Computed values

YCuBr4 (I41/a) was studied in r2SCAN+rVV10, where its computed energy gap equals 2.25 eV.
LuPO4 (I41/a) was studied in DD-r2SCANH with spin-orbit coupling, where its computed energy gap equals 9.45 eV. Experiment gives LuPO4 (I41/amd) a band gap of 8.3 eV.
CuInSiTe4 (I-4) was studied in HSE06, where its computed energy gap equals 1.75 eV.
Within r2SCAN+U, Ni5SbO8 (Immm) is found to have a computed energy gap of 0.50 eV.
Within HSE06, SnGeI4F4 (Cmmm) is found to have a computed energy gap of 0.93 eV.
Within PBE, D022 niobium trialuminide is found to have a computed energy gap of 0.00 eV. When NbAl3 (phase not stated) is measured, the band gap is 0 eV (metallic, no gap).
K3VO3(OH) (P21/m) was studied in r2SCAN+U+rVV10, where its computed energy gap equals 1.86 eV.
Within r2SCAN+rVV10, Ca2ScInS4 (Cmmm) is found to have a computed energy gap of 0.65 eV.
Within HSE06, Zn(OH)2·H2O (P21) is found to have a computed energy gap of 4.85 eV.
Within r²SCAN, Hf6Ti7B16 (Imm2) is found to have a computed energy gap of 0.00 eV.
Lu3SbF12 (P3m1) was studied in HSE06, where its computed energy gap equals 6.04 eV.
Within HSEsol, příbramite (copper antimony diselenide) is found to have a computed energy gap of 0.85 eV. In the lab, it shows an optical gap of 1.05 eV (orthorhombic, single crystal, solvothermally grown).
Within r2SCANh, Mg2CdSb2 (P-4m2) is found to have a computed energy gap of 1.27 eV.
Within rev-vdW-DF2, TlIrO3 (R-3) is found to have a computed energy gap of 0.00 eV.
Sr2TeS (R-3m) was studied in DD-r2SCANH with spin-orbit coupling, where its computed energy gap equals 2.85 eV.
double perovskite Cs2CuInBr6 was studied in r2SCAN+rVV10, where its computed energy gap equals 0.00 eV.